{"compound": "2×1-reconstructed Si(001), otherwise H-terminated", "system": "reaction Si2H6(g) → SiH3* + SiH3* (dissociative adsorption) at the two atoms of one dimer (bare Si and bare Si), A = 2.36 nm² per surface cell", "method": "transition-state theory on HSE06-D3(BJ)//r2SCAN+rVV10 with a CCSD(T) cluster correction", "remark": "r2SCAN+rVV10 missed its lab check on barriers", "log10(rate/s⁻¹) per free site from the gas at 1 Torr, 400 °C": -0.1, "log10(rate/s⁻¹) per free site from the gas at 1 Torr, 600 °C": 0.5, "log10(rate/s⁻¹) per free site from the gas at 1 Torr, 800 °C": 0.9, "log10(rate/s⁻¹) per free site from the gas at 1 Torr, 1000 °C": 1.2, "log10 k (s⁻¹) for barrier crossing from the adsorbed state, 400 °C": 7.8, "log10 k (s⁻¹) for barrier crossing from the adsorbed state, 600 °C": 9.0}